Simulation summary

## low-density amorphous InGaZnO$_4$ (5.24 g/cm³), O atom (bonded to 2 In and 1 Ga; to 2 In, 1 Ga and 1 Zn without the defect; 3.10 Å from the defect) at an O vacancy (charge +2; the missing O was bonded to 2 Ga and 1 Zn; nearest metals Zn at 1.7 Å, Ga at 2.6 Å, Ga at 2.8 Å, Ga at 3.6 Å and Ga at 3.7 Å)
HSE06 on r2SCAN geometries results
remark: such values missed their lab check; a learned potential made the glass; includes a lasting rearrangement of the glass
NQCC C_Q for ¹⁷O: 5.41 MHz